First-principles data

GGA-PBEsol run on Ga2Li3 in R-3m, rhombohedral, neutral gallium vacancy, 35-atom supercell, Ga-rich conditions finished: formation enthalpy = 1.37 eV
PET-MAD-S 1.6 (machine-learned potential) run on tetragonal PTO, neutral titanium vacancy, relative to the pure elements, supercell of 30 atoms finished: formation enthalpy = 13.90 eV
r²SCAN run on gallium arsenide(1 1 0) slab, 12.1 Å slab finished: mean NN distance = 2.438 Å, z_max − z_min of the slab's atomic positions = 10.50 Å, minimum interatomic distance = 2.423 Å
optB88-vdW run on tin disulfide in Pa-3, cubic (remark: doubtful: the cells may differ in a second way, such as a distortion that only some of them made, so their differences needn't come from the stated change) finished: theoretical Eg = 0.00 eV; vs experiment: SnS2 (CdI2 type, berndtite, P-3m1): band gap 2.2 eV
GGA-PBEsol run on rock-salt AlAs in Fm-3m, (001) surface, 15.8 Å film finished: mean NN distance = 2.576 Å, z_max − z_min of the slab's atomic positions = 13.45 Å, minimum interatomic distance = 2.559 Å
r²SCAN run on ordered ZrGe0.5Si1.5O6 in P2, monoclinic (remark: doubtful: the cell and its end members may not have kept one structure) finished: alloy formation enthalpy from the P2 parent compounds GeSiO4 and ZrSiO4 = -31.12 meV atom⁻¹
PET-OMat-S (machine-learned potential) run on titanium monosilicide(0 1 0) slab in Cmmm, orthorhombic, 8.2 Å slab finished: E_surf = 1.03 J m⁻²
r2SCAN+SOC run on SnGe4Si7 in P1, neutral Si interstitial, 24-atom cell, from the pure elements (remark: doubtful: it includes the strain energy of another functional's geometry) finished: formation enthalpy = 3.96 eV